DFT results

When SiH₃SiH* → SiH₃* + SiH* on Si-terminated tetragonal WSi₂(112) is calculated with rev-vdW-DF2 (remark: not checked against measurements), the energy of reaction with all species adsorbed separately is -0.30 eV.
We ran PBEsol ΔSCF on r²SCAN+rVV10 geometries on a Cl atom (no bond to the surface; accepting 3 H bonds from O) of reacted SiMeCl3 (split into CH3Cl2Si (on O) and Cl (with no bond to the surface)) on non-crystalline Al₂O₃ carrying 7.2 OH per nm² of surface (coverage 0.90 per nm²) (remark: not checked against measurements; one small patch, and a learned potential made the glass; the surface is metastable, as it has a lower form; other products may be lower) and found that its core-level Cl 2p3/2 binding-energy shift (relative to Cl bonded to Si in gaseous SiMeCl3) is -3.10 eV.
When Fe on Zr's site in monoclinic ZrO2 [P21/c] (charge -1, spin 5/2, about C1 symmetry, nucleus: O with 1 Fe at 1.96 Å and 2 Zr at 2.03 to 2.14 Å, 1.96 Å from the atom with the most spin) is calculated with r²SCAN on HSE06 geometries, the nuclear quadrupole coupling constant of ¹⁷O is -1.34 MHz and the net unpaired spin inside the atomic Voronoi polyhedron is 0.158 electrons.
We ran r2SCAN on W on Hf's site next to a vacancy of Hf in HfZrO4 [Pc] (polar orthorhombic phase, Hf and Zr in alternate (001) planes, charge -2) (remark: such values missed their lab check) and found that its defect-induced change in the 1s binding energy of one oxygen atom 4.2 Å from the center of the defect (initial-state model, relative to the perfect crystal) is -0.82 eV.
We ran HSE06 on wurtzite AlN co-doped with Be (8.33% of cation sites) and Sn (8.33% of cation sites) (stress-free, one quasi-random Al40Be4Sn4N48 cell) (remark: the same calculation in r2SCAN+rVV10 missed its lab check) and found that its k_t^2 is 7.5 %.
We ran RPBE on r²SCAN+rVV10 geometries on a shorted MIM capacitor with a wurtzite Al₀.₆₇Sc₀.₃₃N(0001) dielectric and Al(111) electrodes (8 cation planes thick, ordered alloy with zigzag chains of the rarer cation, fcc Al strained to fit the film, abrupt single-domain model, with 1 N added for each outermost cation at its top interface, polarized toward the top interface) (remark: not checked against measurements; an electrode reconstructed; a band edge is near the Fermi level in r2SCAN+rVV10, so carriers may spill into the film; an electrode reconstructed in the reference capacitor) and found that its n-type Schottky barrier shift at the top interface with respect to the stoichiometric case is -1.02 eV.
When fcc Rh Σ11 (113)[1-10] symmetric tilt grain boundary containing Si solute (one solute atom per 0.84 nm²) is calculated with RPBE (remark: the same calculation in r2SCAN missed its lab check), the impurity segregation energy from substitutional solution in bulk rhodium, energetically most favourable site (negative if bound) is -0.29 eV.
We ran PBEsol on Y-substituted polar orthorhombic Hf₀.₅Zr₀.₅O₂ with Y on 6.25% of cation sites and 1.56% of the O sites vacant to compensate it ((111) film at -1% biaxial strain, one quasi-random Hf15Zr15Y2O63 cell, single domain, axis 1 the long one and 3 along the polarization as counted from fluorite) (remark: not checked against measurements) and found that its elastic constant C11 is 381 GPa, its elastic constant C22 is 380 GPa, its elastic constant C33 is 374 GPa, its elastic constant C23 is 132 GPa, its elastic constant C13 is 128 GPa and its elastic constant C12 is 161 GPa.